DFT results

adsorbed MoF₆ on bare Co(0001), coverage 1.19 per nm², intact; r²SCAN+rVV10 (remark: this method missed its lab check; at best metastable, as a reacted form is lower in r2SCAN+rVV10); adsorption energy (negative if bound) -1.83 eV
*SiCl₂CH₃ → *CH₃ + *SiCl₂ on the Si-terminated (112) facet of tetragonal-phase WSi₂; rev-vdW-DF2 (remark: not checked against measurements); reaction energy (each species adsorbed separately) -0.22 eV
non-crystalline SiO₂ carrying 4.1 OH per nm² of surface, C atom (in C8H20HfO4; bonded to 2 H, O and C; C-O 1.41 Å, C-C 1.52 Å; one of 3 alike) of reacted Hf(OEt)4 (split into C6H15HfO3 (on O) and C2H5O (on Si)), coverage 0.34 per nm²; PBEsol ΔSCF on r²SCAN+rVV10 geometries (remark: not checked against measurements; one small patch, and a learned potential made the glass; the surface is metastable, as it has a lower form; other products may be lower); core-level C 1s binding-energy shift (relative to C bonded to 2 H, O and C in gaseous Hf(OEt)4) -0.45 eV
elementary step TaNBr₄* → TaNBr₃* + Br* on the N-terminated (101̄1) surface of ε-phase TaN; RPBE//rev-vdW-DF2 (remark: this method puts whole depositions too far uphill); reaction energy (each species adsorbed separately) -1.46 eV
wurtzite AlN(0001) thin-film capacitor with its top and bottom Al(111) electrodes shorted together, 10 cation planes thick, fcc Al strained to fit the film, abrupt single-domain model, planes counted from the interface that the polarization points away from; r²SCAN+rVV10 (remark: not checked against measurements; an electrode reconstructed); out-of-plane polar cation-anion offset in cation plane 1 0.58 Å; out-of-plane polar cation-anion offset in cation plane 2 0.59 Å; out-of-plane polar cation-anion offset in cation plane 3 0.59 Å; out-of-plane polar cation-anion offset in cation plane 4 0.59 Å; out-of-plane polar cation-anion offset in cation plane 5 0.59 Å; out-of-plane polar cation-anion offset in cation plane 6 0.59 Å
elementary step NH₂* → NH* + H* on NH-precovered Mo(110) (12.5 NH/nm²), 1.12 nm² cell; optB88-vdW//rev-vdW-DF2 (remark: the same calculation in rev-vdW-DF2 missed its lab check on clean surfaces' barriers; the layer rearranges into a higher form than its reference, and a lower one may exist; the barrier may be too high, as the path starts above the reactants' lowest state); reverse activation barrier from the separately adsorbed products 1.43 eV
amorphous InGaZnO4, In atom (bonded to 5 O; 3.87 Å from the defect) at interstitial H (charge +1; as a hydroxyl; nearest metals Zn at 2.3 Å, Zn at 2.4 Å, Zn at 2.5 Å, In at 2.5 Å and In at 2.7 Å); LAK on r²SCAN geometries (remark: such values missed their lab check, which had only other elements; a learned potential made the glass; the sign means little, as η is near 1); quadrupole coupling C_Q of ¹¹⁵In 264 MHz
gaseous SnH(OMe)3, name: hydridotrimethoxotin; ωB97X-D3(BJ); Hirshfeld charge on the Sn atom 0.72 e; Hirshfeld charge on the lone H on the central Sn -0.05 e; least positive Hirshfeld charge on one methoxo ligand -0.23 e; most positive Hirshfeld charge on one methoxo ligand -0.22 e
Ni2Al3 (P-3m1), W on Al's site, the 2d Al site; r²SCAN + defect scattering theory (remark: not checked against measurements); residual resistivity in the dilute limit (averaged over directions) 38.3 μΩ cm per at.%; residual resistivity in the dilute limit (along a) 29.7 μΩ cm per at.%; residual resistivity in the dilute limit (along c) 55.7 μΩ cm per at.%
vacuum-separated HfO₂ (1̄11) slab containing 5 cation layers and constructed from the monoclinic structure (space group P21/c), with 4 × (O added as a peroxide) on each face per 44 Å² cell; r²SCAN+rVV10 (remark: not checked against measurements); mean bond length in cation layer 1 (counted from the surface, mean of both faces) 2.134 Å; mean bond length in cation layer 2 (counted from the surface, mean of both faces) 2.126 Å; mean bond length in cation layer 3 (counted from the surface, mean of both faces) 2.127 Å
(0001)-oriented beta-Si₃N₄ with surface concentrations of 6.0 NH₂/nm2 and 6.0 NH/nm2, reaction N-SiH2(NEt2)* + H → N-SiH(NEt2)* + H2 (hydrogen abstraction by a radical; following N-H* + SiH2(NEt2)2 → N-SiH2(NEt2)* + HNEt2; the grafted Si is bonded to one NH of the surface), 1.50 nm² cell; rev-vdW-DF2//r²SCAN+rVV10 (remark: not checked against measurements); reaction energy (from the separated reactants to the separated products) -0.83 eV; reaction energy (from the separated reactants to the adsorbed products, before desorption) -0.91 eV; desorption energy of the gaseous product 0.07 eV
Si dangling bond back-bonded to two O atoms and one Si atom near the SiO₂/Si₀.₇₅Ge₀.₂₅(110) interface (Si₀.₇₅Ge₀.₂₅ strained to Si), 1.4 Å into the amorphous SiO2 from interface 1, total charge 0, reaction: Si• + H2 → Si-H + H; HSE06 (remark: one path at one site in one model; the released atom ends up bonded, not free; this method missed its lab check); forward barrier 0.86 eV; reverse barrier 0.89 eV; reaction energy (final less initial state) -0.02 eV
gas-phase dissociation Ru(C6H6)(chd) → Ru(C6H6) + chd, chd: 1,3-cyclohexadiene; r²SCAN-D4//ωB97X-D3(BJ) (remark: not checked against measurements); bond dissociation energy at 0 K 3.68 eV
SbEt3 adsorbed on bare Cu(111), coverage 0.67 per nm², intact; vdW-DF2; shortest bond from adsorbate Sb to surface Cu 2.69 Å
the gas-phase reaction Al(acac)3 + HF → AlF(acac)2 + Hacac, acac: acetylacetonato; PBE0-D3(BJ); magnitude of the transition state's imaginary frequency 228 cm-1; F-H distance in the transition state (breaking bond) 1.058 Å; Al-O distance in the transition state (breaking bond) 2.328 Å; O-H distance in the transition state (forming bond) 1.293 Å; Al-F distance in the transition state (forming bond) 1.947 Å
amorphous Ga2O3, O atom (bonded to 3 Ga; 3.81 Å from the defect) at interstitial H (charge +1; as a hydroxyl; nearest metals Ga at 2.4 Å, Ga at 2.5 Å, Ga at 2.7 Å, Ga at 3.1 Å and Ga at 3.3 Å); r²SCAN (remark: such values missed their lab check; a learned potential made the glass; includes a lasting rearrangement of the glass); quadrupole coupling C_Q of ¹⁷O 4.99 MHz; field-gradient asymmetry η 0.64
atomic F adsorbed on AlN(10-10), with one F on each top Al and one H on each top N, coverage 1.08 per nm²; HSE06-D3//r²SCAN+rVV10 (remark: not checked against measurements; a bond of the surface opens); adsorption energy (negative if bound) -1.43 eV; adsorption energy (against half a free F2 molecule) -0.66 eV
4H-SiC (P63mc), Ta on C's site, on the 2a site with 4 Si neighbours at a mean 1.89 Å; HSE06; distance from the Ta atom to its nearest neighbour, C (charge +3) 2.09 Å; displacement of the Ta atom from the lattice site (charge +3) 1.39 Å; distance from the Ta atom to its nearest neighbour, C (charge +2) 2.28 Å; displacement of the Ta atom from the lattice site (charge +2) 0.95 Å; distance from the Ta atom to its nearest neighbour, Si (charge +1) 2.28 Å; displacement of the Ta atom from the lattice site (charge +1) 0.96 Å
Rh(acac)2* → Rh(CH₃C(O)CHC(CH₂)O)(acac)* + H* on Rh(211), acac: acetylacetonate; RPBE//rev-vdW-DF2; activation barrier from the adsorbed reactant 0.61 eV
HfO₂:Ca (3.12 cat%) in the monoclinic P21/c phase with compensating V_O on 1.56% of sites, stress-free, one quasi-random Hf31CaO63 cell; LDA (remark: not checked against measurements); mean optical permittivity 4.91
one N atom replacing one O atom in amorphous In-Ga-Zn oxide (In:Ga:Zn atomic ratio 1:4:1), mean over sites, Fermi level at the conduction band minimum, against ½N2 and ½O2; r²SCAN (remark: a learned potential made the glass; not checked against measurements, and a related check on crystals missed; a single hole may be bound too weakly); formation energy (charge 0) 4.55 eV
a-InGaZnO (In:Ga:Zn = 2:1:2), In atom (bonded to 5 O; 2.77 Å from the defect) at interstitial H (charge +1; as a hydroxyl; nearest metals Zn at 2.5 Å, Zn at 2.6 Å, In at 2.8 Å, Zn at 2.9 Å and Zn at 3.0 Å); LAK on r²SCAN geometries (remark: such values missed their lab check, which had only other elements; a learned potential made the glass); quadrupole coupling C_Q of ¹¹⁵In -220 MHz
clean (100) surface of TiN, reaction [C4H9S]* + MoOCl4 → Cl* + [C4H9S]MoOCl3 at a full inhibitor layer of butanethiol (bound by BuSH → C4H9S* + ½ H2; 5.6 per nm²), 1.78 nm² cell, gas at 10 Pa; transition-state theory on optB88-vdW//r²SCAN+rVV10 (remark: not checked against measurements; from a constrained structure, not a true saddle; its electronic state is in doubt; the adsorbed precursor is ionized, so this holds only at about one per cell; the products lie above the transition state; the reference layer relaxed to a lower form; the top may be a constrained point on the way into the layer; with estimated vibrations); Arrhenius activation energy of the reaction from the adsorbed state (400 °C) 2.07 eV; log10 of the rate constant of the reaction from the adsorbed state in s⁻¹ (400 °C) -4.6
amorphous ternary oxide containing indium and gallium in a mole ratio of 1 to 2, In atom (neighbours O at 2.14, 2.14, 2.18, 2.34, 2.59 and 2.60 Å; H at 1.90 Å; nearest metal In at 3.09 Å; 1.9 Å from the defect) at an O vacancy holding one H (charge +1; as H on metal; the missing O was bonded to 4 In; nearest metals In at 2.1 Å, In at 2.2 Å, In at 2.3 Å, Ga at 3.3 Å and In at 3.6 Å); r²SCAN (remark: not checked against measurements; a learned potential made the glass; without the cell's charged background, about 0.2 eV higher per unit of positive charge; with the core hole its sign may differ); initial-state In 1s binding-energy shift (relative to its element's mean in the defect-free film) 0.82 eV; initial-state In 1s binding-energy shift (relative to the same atom without the defect) 0.46 eV